First-principles data

* graphite(0001), one impact of a neutral 30 eV Ar atom, incident along the normal, aimed at a point 0.1 Å from the middle of the widest gap between the top atoms, on a line that passes 1.32 Å from C at the top and 1.36 Å from C at the top, slab at 0 K: r²SCAN molecular dynamics (remark: one trajectory, not a mean) max. Ar depth relative to the highest host atom (positive below, negative above) -0.77 angstrom, minimum projectile–C separation during the impact 1.87 angstrom, maximum recoil energy of any C target atom 2.47 eV